DFT results

When MoO₂Br₂* → MoO₂Br* + Br* on tetragonal MoSi₂(112), Si-terminated, 6.5 CH₃ nm⁻² precoverage (surface cell area 1.24 nm²) is calculated with rev-vdW-DF2 (remark: the layer has a lower arrangement that the search missed; the saddle has no imaginary mode on a rigid slab; the surface itself rearranges; the layer rearranges into a higher form than its reference, and a lower one may exist; may include a further rebuilding of the surface), the transition-state Mo–Br bond length for the bond being broken is 3.78 Å, the net QTAIM charge on the adsorbate in the transition state is -3.38 e and the zero-point energy contribution to the forward activation barrier is -0.01 eV.